Computed values

HSE06 on r2SCAN geometries run on InGaZnO₄ (amorphous), O atom (bonded to 1 In and 2 Ga; 3.96 Å from the defect) at interstitial H (charge -1; as H on metal; nearest metals Zn at 1.6 Å, In at 2.1 Å, Zn at 2.8 Å, In at 3.0 Å and Ga at 3.3 Å) (remark: such values missed their lab check; a learned potential made the glass; usually not the lowest form at this charge) finished: ¹⁷O C_Q = -3.87 MHz